[DFT (r2SCAN)] amorphous In-Ga oxide (In:Ga = 1:1), In atom (with a share of the trapped electrons; neighbours O at 2.12, 2.16, 2.19, 2.34 and 2.38 Å; nearest metal In at 2.77 Å; 2.69 Å from the defect) at interstitial H (charge -1; as a hydroxyl; nearest metals Ga at 2.5 Å, In at 2.5 Å, In at 2.7 Å, In at 2.7 Å and In at 2.8 Å) (remark: not checked against measurements; a learned potential made the glass; it may ionize in a larger cell; metals trap two of the electrons, and in HSE06 such forms are almost never as stable as charge +1; includes a lasting rearrangement of the glass; without the cell's charged background, about 0.2 eV higher per unit of positive charge; with the core hole its sign may differ): In 1s BE shift (initial state only) vs. mean In BE of the defect-free film = 0.41 eV, initial-state indium 1s core-electron binding energy minus that of the same atom without the defect = 0.39 eV
[DFT (r2SCAN)] amorphous phase of In-Ga-Zn-O with 3:2:1 cation stoichiometry, In atom (bonded to 5 O; 3.95 Å from the defect) at an O vacancy with one H 6.8 Å away (charge +1; as H on metal; the missing O was bonded to 2 In, 1 Ga and 1 Zn; the metals nearest to the vacant site are Zn at 1.9 Å, In at 1.9 Å, Ga at 2.3 Å, In at 2.5 Å and In at 3.4 Å) (remark: not checked against measurements; a learned potential made the glass; includes a lasting rearrangement of the glass; without the cell's charged background, about 0.2 eV higher per unit of positive charge; with the core hole its sign may differ): In 1s BE shift (initial state only) vs. mean In BE of the defect-free film = -0.16 eV, initial-state indium 1s core-electron binding energy minus that of the same atom without the defect = 0.07 eV
[DFT (r2SCAN)] amorphous phase of In-Ga-Zn-O with 10:1:1 cation stoichiometry, In atom (bonded to 4 O; 3.30 Å from the defect) at interstitial H (charge -1; as H on metal; nearest metals In at 1.9 Å, In at 2.1 Å, Ga at 2.3 Å, Ga at 2.6 Å and In at 2.8 Å) (remark: not checked against measurements; a learned potential made the glass; usually not the lowest form at this charge; without the cell's charged background, about 0.2 eV higher per unit of positive charge; with the core hole its sign may differ): In 1s BE shift (initial state only) vs. mean In BE of the defect-free film = 0.28 eV, initial-state indium 1s core-electron binding energy minus that of the same atom without the defect = -0.13 eV
[DFT (r2SCAN)] amorphous phase of In-Ga-Zn-O with 3:1:1 cation stoichiometry, In atom (bonded to 6 O; 3.65 Å from the defect) at an O vacancy holding one H (charge -1; as H on metal; the missing O was bonded to 2 In and 2 Zn; nearest metals Zn at 1.7 Å, Zn at 1.9 Å, In at 2.4 Å, Zn at 2.5 Å and Ga at 3.2 Å) (remark: not checked against measurements; a learned potential made the glass; it may ionize in a larger cell; metals trap two of the electrons, and in HSE06 such forms are almost never as stable as charge +1; includes a lasting rearrangement of the glass; without the cell's charged background, about 0.2 eV higher per unit of positive charge; with the core hole its sign may differ): In 1s BE shift (initial state only) vs. mean In BE of the defect-free film = -0.43 eV, initial-state indium 1s core-electron binding energy minus that of the same atom without the defect = -0.07 eV
[DFT (r2SCAN)] amorphous In-Zn-O with In:Zn = 1:2, In atom (neighbours O at 2.08, 2.14, 2.15 and 2.18 Å; H at 1.87 Å; nearest metal In at 3.10 Å; 1.87 Å from the defect) at an O vacancy holding two H (charge 0; as two H on metals; the missing O was bonded to 2 In and 2 Zn; nearest metals In at 2.1 Å, Zn at 2.2 Å, Zn at 2.4 Å, In at 2.8 Å and Zn at 3.0 Å) (remark: not checked against measurements; a learned potential made the glass; includes a lasting rearrangement of the glass; with the core hole its sign may differ): In 1s BE shift (initial state only) vs. mean In BE of the defect-free film = 0.20 eV, initial-state indium 1s core-electron binding energy minus that of the same atom without the defect = 0.42 eV
[DFT (r2SCAN)] amorphous phase of In-Ga-Zn-O with 2:3:1 cation stoichiometry, In atom (with a share of the trapped electrons; neighbours O at 2.31, 2.39, 2.41 and 2.45 Å; nearest metal Ga at 3.32 Å; 2.78 Å from the defect) at interstitial H (charge -1; as a hydroxyl; nearest metals Zn at 2.4 Å, Ga at 2.6 Å, In at 2.7 Å, In at 2.8 Å and Ga at 3.0 Å) (remark: not checked against measurements; a learned potential made the glass; it may ionize in a larger cell; metals trap two of the electrons, and in HSE06 such forms are almost never as stable as charge +1; without the cell's charged background, about 0.2 eV higher per unit of positive charge; with the core hole its sign may differ): In 1s BE shift (initial state only) vs. mean In BE of the defect-free film = 0.07 eV, initial-state indium 1s core-electron binding energy minus that of the same atom without the defect = -0.32 eV
[DFT (r2SCAN)] amorphous phase of In-Ga-Zn-O with 3:1:2 cation stoichiometry, In atom (neighbours O at 2.02, 2.10, 2.18 and 2.49 Å; H at 1.70 Å; nearest metal In at 3.19 Å; 1.7 Å from the defect) at an O vacancy with one H 2.3 Å away (charge -1; as H on metal; the missing O was bonded to 3 In and 1 Ga; the metals nearest to the vacant site are Ga at 1.8 Å, In at 2.1 Å, In at 2.3 Å, In at 2.7 Å and Zn at 3.0 Å) (remark: not checked against measurements; a learned potential made the glass; the structure isn't a minimum in HSE06; it may ionize in a larger cell; metals trap two of the electrons, and in HSE06 such forms are almost never as stable as charge +1; without the cell's charged background, about 0.2 eV higher per unit of positive charge; with the core hole its sign may differ): In 1s BE shift (initial state only) vs. mean In BE of the defect-free film = 0.14 eV, initial-state indium 1s core-electron binding energy minus that of the same atom without the defect = -0.18 eV
[DFT (r2SCAN)] amorphous phase of In-Ga-Zn-O with 2:1:2 cation stoichiometry, In atom (bonded to 4 O and 1 H; to 5 O without the defect; 1.82 Å from the defect) at an O vacancy with one H 2.2 Å away (charge -1; as H on metal; the missing O was bonded to 2 In and 1 Zn; the metals nearest to the vacant site are Zn at 1.7 Å, In at 2.0 Å, In at 2.4 Å, Zn at 2.9 Å and Ga at 3.5 Å) (remark: not checked against measurements; a learned potential made the glass; metals trap two of the electrons, and in HSE06 such forms are almost never as stable as charge +1; without the cell's charged background, about 0.2 eV higher per unit of positive charge; with the core hole its sign may differ): In 1s BE shift (initial state only) vs. mean In BE of the defect-free film = 0.29 eV, initial-state indium 1s core-electron binding energy minus that of the same atom without the defect = 1.01 eV
[DFT (r2SCAN)] amorphous In-Zn-O with In:Zn = 5:1, In atom (bonded to 5 O; to 6 O without the defect; 2.23 Å from the defect) at an O vacancy (charge +2; the missing O was bonded to 4 In; nearest metals In at 2.2 Å, In at 2.2 Å, In at 2.4 Å, In at 2.4 Å and In at 3.0 Å) (remark: not checked against measurements; a learned potential made the glass; without the cell's charged background, about 0.2 eV higher per unit of positive charge; with the core hole its sign may differ): In 1s BE shift (initial state only) vs. mean In BE of the defect-free film = 0.15 eV, initial-state indium 1s core-electron binding energy minus that of the same atom without the defect = 0.26 eV
[DFT (r2SCAN)] amorphous phase of In-Ga-Zn-O with 2:1:3 cation stoichiometry, In atom (bonded to 6 O; to 5 O without the defect; 2.67 Å from the defect) at interstitial H (charge +1; as a hydroxyl; nearest metals Zn at 2.4 Å, In at 2.5 Å, Zn at 2.7 Å, In at 2.7 Å and Ga at 3.0 Å) (remark: not checked against measurements; a learned potential made the glass; includes a lasting rearrangement of the glass; without the cell's charged background, about 0.2 eV higher per unit of positive charge; with the core hole its sign may differ): In 1s BE shift (initial state only) vs. mean In BE of the defect-free film = 0.28 eV, initial-state indium 1s core-electron binding energy minus that of the same atom without the defect = 0.17 eV
[DFT (r2SCAN)] amorphous In-Ga oxide (In:Ga = 2:1), In atom (bonded to 6 O; 3.53 Å from the defect) at an O vacancy holding one H (charge +1; as H on metal; the missing O was bonded to 2 In and 1 Ga; nearest metals Ga at 1.9 Å, In at 2.1 Å, In at 2.7 Å, In at 3.3 Å and In at 3.5 Å) (remark: not checked against measurements; a learned potential made the glass; without the cell's charged background, about 0.2 eV higher per unit of positive charge; with the core hole its sign may differ): In 1s BE shift (initial state only) vs. mean In BE of the defect-free film = -0.30 eV, initial-state indium 1s core-electron binding energy minus that of the same atom without the defect = 0.23 eV
[DFT (r2SCAN)] non-crystalline InGaZnO₄ formed by cooling at 3 kelvin per picosecond, In atom (bonded to 7 O; 3.97 Å from the defect) at an O vacancy holding one H (charge +1; as H on metal; the missing O was bonded to 2 In and 2 Zn; nearest metals Zn at 1.9 Å, In at 2.0 Å, Zn at 2.3 Å, In at 2.4 Å and Ga at 3.4 Å) (remark: not checked against measurements; a learned potential made the glass; without the cell's charged background, about 0.2 eV higher per unit of positive charge; with the core hole its sign may differ): In 1s BE shift (initial state only) vs. mean In BE of the defect-free film = 0.55 eV, initial-state indium 1s core-electron binding energy minus that of the same atom without the defect = 0.07 eV
[DFT (r2SCAN)] amorphous In-Zn-O with In:Zn = 2:1, In atom (bonded to 5 O; to 6 O without the defect; 2.49 Å from the defect) at an O vacancy holding one H (charge -1; as H on metal; the missing O was bonded to 4 In; nearest metals In at 1.7 Å, In at 2.4 Å, In at 2.5 Å, In at 2.5 Å and Zn at 2.8 Å) (remark: not checked against measurements; a learned potential made the glass; it may ionize in a larger cell; metals trap two of the electrons, and in HSE06 such forms are almost never as stable as charge +1; includes a lasting rearrangement of the glass; without the cell's charged background, about 0.2 eV higher per unit of positive charge; with the core hole its sign may differ): In 1s BE shift (initial state only) vs. mean In BE of the defect-free film = 0.23 eV, initial-state indium 1s core-electron binding energy minus that of the same atom without the defect = 0.43 eV
[DFT (r2SCAN)] In₂O₃ in the amorphous phase, In atom (bonded to 5 O; 2.74 Å from the defect) at interstitial H (charge -1; as a hydroxyl; nearest metals In at 2.6 Å, In at 2.7 Å, In at 2.9 Å, In at 3.2 Å and In at 3.2 Å) (remark: not checked against measurements; a learned potential made the glass; metals trap two of the electrons, and in HSE06 such forms are almost never as stable as charge +1; includes a lasting rearrangement of the glass; without the cell's charged background, about 0.2 eV higher per unit of positive charge; with the core hole its sign may differ): In 1s BE shift (initial state only) vs. mean In BE of the defect-free film = 0.05 eV, initial-state indium 1s core-electron binding energy minus that of the same atom without the defect = -0.29 eV
[DFT (r2SCAN)] amorphous In-Ga-Zn oxide (In:Ga:Zn = 1:4:1), In atom (bonded to 6 O; 3.80 Å from the defect) at an O vacancy holding one H (charge +1; as H on metal; the missing O was bonded to 1 In, 2 Ga and 1 Zn; nearest metals Ga at 1.8 Å, In at 2.3 Å, Ga at 2.8 Å, Zn at 2.9 Å and Zn at 3.2 Å) (remark: not checked against measurements; a learned potential made the glass; without the cell's charged background, about 0.2 eV higher per unit of positive charge; with the core hole its sign may differ): In 1s BE shift (initial state only) vs. mean In BE of the defect-free film = -0.03 eV, initial-state indium 1s core-electron binding energy minus that of the same atom without the defect = 0.46 eV
[DFT (r2SCAN)] amorphous phase of In-Ga-Zn-O with 1:1:2 cation stoichiometry, In atom (bonded to 5 O; 2.69 Å from the defect) at interstitial H (charge +1; as a hydroxyl; nearest metals Ga at 2.5 Å, In at 2.6 Å, In at 2.7 Å, Ga at 2.9 Å and Zn at 3.0 Å) (remark: not checked against measurements; a learned potential made the glass; without the cell's charged background, about 0.2 eV higher per unit of positive charge; with the core hole its sign may differ): In 1s BE shift (initial state only) vs. mean In BE of the defect-free film = 0.26 eV, initial-state indium 1s core-electron binding energy minus that of the same atom without the defect = 0.10 eV
[DFT (r2SCAN)] amorphous In-Ga-Zn oxide (In:Ga:Zn = 5:1:3), In atom (bonded to 5 O; 3.03 Å from the defect) at an O vacancy holding two H (charge 0; as two H on metals; the missing O was bonded to 2 In and 2 Zn; nearest metals In at 2.1 Å, Zn at 2.3 Å, In at 2.4 Å, Zn at 2.6 Å and Zn at 3.7 Å) (remark: not checked against measurements; a learned potential made the glass; with the core hole its sign may differ): In 1s BE shift (initial state only) vs. mean In BE of the defect-free film = 0.25 eV, initial-state indium 1s core-electron binding energy minus that of the same atom without the defect = 0.08 eV
[DFT (r2SCAN)] amorphous phase of In-Ga-Zn-O with 4:1:1 cation stoichiometry, In atom (with a share of the trapped electrons; neighbours O at 2.06, 2.18 and 2.20 Å; nearest metal In at 2.79 Å; 2.01 Å from the defect) at an O vacancy (charge 0; the missing O was bonded to 4 In; nearest metals In at 2.0 Å, In at 2.1 Å, In at 2.5 Å, In at 2.7 Å and Ga at 3.4 Å) (remark: not checked against measurements; a learned potential made the glass; with the core hole its sign may differ): In 1s BE shift (initial state only) vs. mean In BE of the defect-free film = 0.41 eV, initial-state indium 1s core-electron binding energy minus that of the same atom without the defect = 0.35 eV
[DFT (r2SCAN)] amorphous In-Ga-O with In:Ga = 1:2, In atom (bonded to 5 O and 1 H; to 5 O without the defect; 1.96 Å from the defect) at interstitial H (charge -1; as H on metal; nearest metals Ga at 1.8 Å, In at 2.0 Å, In at 2.1 Å, Ga at 3.0 Å and Ga at 3.6 Å) (remark: not checked against measurements; a learned potential made the glass; usually not the lowest form at this charge; without the cell's charged background, about 0.2 eV higher per unit of positive charge; with the core hole its sign may differ): In 1s BE shift (initial state only) vs. mean In BE of the defect-free film = 0.29 eV, initial-state indium 1s core-electron binding energy minus that of the same atom without the defect = 0.29 eV
[DFT (r2SCAN)] amorphous In-Ga-O with In:Ga = 3:1, In atom (bonded to 5 O; to 6 O without the defect; 2.49 Å from the defect) at an O vacancy (charge +2; the missing O was bonded to 2 In and 1 Ga; nearest metals Ga at 2.1 Å, In at 2.5 Å, In at 2.7 Å, In at 3.1 Å and In at 3.2 Å) (remark: not checked against measurements; a learned potential made the glass; without the cell's charged background, about 0.2 eV higher per unit of positive charge; with the core hole its sign may differ): In 1s BE shift (initial state only) vs. mean In BE of the defect-free film = -0.15 eV, initial-state indium 1s core-electron binding energy minus that of the same atom without the defect = 0.05 eV
[DFT (r2SCAN)] amorphous phase of In-Ga-Zn-O with 1:3:6 cation stoichiometry, In atom (bonded to 4 O; 3.96 Å from the defect) at an O vacancy holding two H (charge 0; as two H on metals; the missing O was bonded to 4 Zn; nearest metals Zn at 1.8 Å, Zn at 2.1 Å, Zn at 2.4 Å, Zn at 2.8 Å and Ga at 3.4 Å) (remark: not checked against measurements; a learned potential made the glass; with the core hole its sign may differ): In 1s BE shift (initial state only) vs. mean In BE of the defect-free film = 0.47 eV, initial-state indium 1s core-electron binding energy minus that of the same atom without the defect = 0.16 eV
[DFT (r2SCAN)] amorphous phase of In-Ga-Zn-O with 2:1:1 cation stoichiometry, In atom (with a share of the trapped electrons; neighbours O at 2.15 and 2.55 Å; H at 2.34 Å; nearest metal Zn at 2.95 Å; 2.34 Å from the defect) at an O vacancy with one H 3.7 Å away (charge -1; as H on metal; the missing O was bonded to 1 In, 1 Ga and 1 Zn; the metals nearest to the vacant site are In at 2.2 Å, In at 2.6 Å, Ga at 3.3 Å, Zn at 3.6 Å and Ga at 3.8 Å) (remark: not checked against measurements; a learned potential made the glass; it may ionize in a larger cell; metals trap two of the electrons, and in HSE06 such forms are almost never as stable as charge +1; includes a lasting rearrangement of the glass; without the cell's charged background, about 0.2 eV higher per unit of positive charge; with the core hole its sign may differ): In 1s BE shift (initial state only) vs. mean In BE of the defect-free film = 0.03 eV, initial-state indium 1s core-electron binding energy minus that of the same atom without the defect = 0.54 eV